1. otherwise hydrogen-terminated Si(110) surface, band of the bend of SiH bonded to three Si (2 modes per cell) at the reacting site after the step NH3(g) → NH2* + H* (at two bonded surface atoms (bare Si and bare Si)), 1.3 nm² per periodic cell: rev-vdW-DF2 (remark: not checked against measurements; the product may have lower forms) infrared intensity (per cell, field normal to the surface) 1.6 km/mol
2. Si<sub>0.25</sub>Ge<sub>0.75</sub>(001)-(2×1) with all other surface sites capped by H, band of the antisymmetric Ge-H stretch of GeH3 bonded to Si (4 modes per cell) at the reacting site after the step Ge2H6(g) → GeH3* + GeH3* (at the two atoms of one dimer (bare Si and bare Si)), 2.5 nm² per periodic cell: r2SCAN+rVV10 (remark: not checked against measurements; this method's intensities are noisy on Si and Ge, and weak ones by twofold or more; the product may have lower forms) infrared intensity (per cell, field normal to the surface) 26 km/mol
3. (101) surface of α-cristobalite SiO<sub>2</sub> with 4.9 Q³ silanols/nm², band of the Si-O stretch of O bonded to Ru and Si (one mode per cell) at the reacting site after the step O-H* + Ru(EtCp)(dmpd) → O-Ru(EtCp)* + Hdmpd (dmpd = 2,4-dimethylpentadienyl), 1.6 nm² per periodic cell: r2SCAN+rVV10 (remark: not checked against measurements; the product may have lower forms) infrared intensity (per cell, field normal to the surface) 200 km/mol
4. hydroxylated monoclinic HfO2(-111), with 2.3 terminal OH and 2.3 bridging OH per nm², band of the Hf-O stretch of OH bonded to two Hf (mixed with the skeletal bend at Hf bonded to three Cl and three O; one mode per cell) at the reacting site after the step O-H* + HfCl4 → O-HfCl3* + HCl, 1.3 nm² cell: GGA-PBEsol (remark: not checked against measurements; the product may have lower forms; less sure, as it couples to atoms that were held) infrared intensity (per cell, field normal to the surface) 2.5 km/mol
5. β-Si<sub>3</sub>N<sub>4</sub>(0001) with 6.0 NH<sub>2</sub>/nm² and 6.0 NH/nm², band of the scissor of NH2 bonded to Si (6 modes per cell) at the reacting site after the step N-H* + MoCl5 → N-MoCl4* + HCl, 1.5 nm² per periodic cell: GGA-PBEsol (remark: not checked against measurements; the product may have lower forms) infrared intensity (per cell, field normal to the surface) 130 km/mol
6. hydroxylated α-Al2O3(0001), with 15.3 bridging OH per nm², band of the symmetric C-H stretch of CH3 bonded to C (2 modes per cell) at the reacting site after the step O-H* + Hf(MeCp)2Me(OMe) → O-Hf(MeCp)2(OMe)* + CH4, 1.4 nm² cell: GGA-PBEsol (remark: not checked against measurements; the product may have lower forms) infrared intensity (per cell, field normal to the surface) 2.0 km/mol
7. otherwise hydrogen-terminated Ge(110) surface, band of the Ge-H stretch of GeH bonded to three Ge (2 modes per cell) at the reacting site after the step AsH3(g) → AsH2* + H* (at two bonded surface atoms (bare Ge and bare Ge)), 1.4 nm² per periodic cell: rev-vdW-DF2 (remark: not checked against measurements; the product may have lower forms) infrared intensity (per cell, field normal to the surface) 21 km/mol
8. diamond(100)-(2×1), with one H on each dimer atom, band of the bend of CH bonded to three C (the lower in wavenumber of 2 such; 8 modes per cell), 1.0 nm² per periodic cell: GGA-PBEsol (remark: not checked against measurements; less sure, as it couples to atoms that were held) infrared intensity (per cell, field normal to the surface) 8.9 km/mol